Task: estimate the WC result for monoclinic Pb3 S3 Se1 Sn2 Te1 in Cm (remark: doubtful: it includes the strain energy of another functional's geometry).
Answer: ΔH_mix relative to Pb3Sn2S3Se2 (R3m) and Pb3Sn2S3Te2 (R3m) 5.144 meV per atom